| Compound | Symmetry | Theory | Calculated minimum direct band gap [eV] | Calculated electronic band gap E<sub>g</sub> with SOC included [eV] |
|---|---|---|---|---|
| ZnMnWO<sub>6</sub> | P4<sub>2</sub>nm | HSE06 | 2.52 | 2.52 |